DFT results

- Ag4Al3, (100)-cut slab, about 11 Å thick ({211} on the underlying cubic axes), with Li for the outermost Ag: HSE12s theoretical E_gap 0.00 eV
- rhombohedral HgIn4P4S in No. 160: revTPSS theoretical E_gap 0.48 eV
- (11-20)-oriented rhombohedral SrCoNi2 surface in No. 166, 6.0 Å film: DFT (LDA) theoretical E_gap 0.00 eV
- Mg4LaIr2 in P42/mnm: BEEF-vdW theoretical E_gap 0.00 eV
- hexagonal PdNiSn in No. 189: DFT-PBEsol theoretical E_gap 0.00 eV
- ScZrRuGa in P4mm, (110) surface, 4.6 Å film: rev-vdW-DF2 theoretical E_gap 0.00 eV
- monoclinic TaTe3 in No. 11, atomically thin sheet, 1 layer: HSE06+D3(BJ) theoretical E_gap 0.00 eV
- ZnInSn in F-43m, (110) surface, 13.9 Å film: HISS theoretical E_gap 0.00 eV
- orthorhombic ZrNb3Ti2Ge4 in No. 38: WC theoretical E_gap 0.00 eV
- (110)-oriented tetragonal CrCu8 surface in No. 139, 10.8 Å film: DFT-HSE06 theoretical E_gap 0.00 eV
- hexagonal Hf3Cr3As2P in No. 174: r2SCAN+rVV10 theoretical E_gap 0.00 eV
- (100)-oriented calcium carbonate-IIIb surface, 8.7 Å film: HISS theoretical E_gap 6.83 eV
- (10-10)-oriented hexagonal Ti4Ir3 surface in No. 176, 12.9 Å film: HSE12s theoretical E_gap 0.00 eV
- (11-20)-oriented rhombohedral SrMg2Cu2Sn2 surface in No. 166, 11.2 Å film: DFT-HSE06 theoretical E_gap 0.00 eV
- orthorhombic Pd2Bi in No. 36: DFT-r2SCAN theoretical E_gap 0.00 eV; vs experiment: Pd2Bi (phase not stated): band gap 0 eV (a metal, no gap)
- monoclinic Pb7S3Se4 in No. 12: DFT (LDA) theoretical E_gap 0.26 eV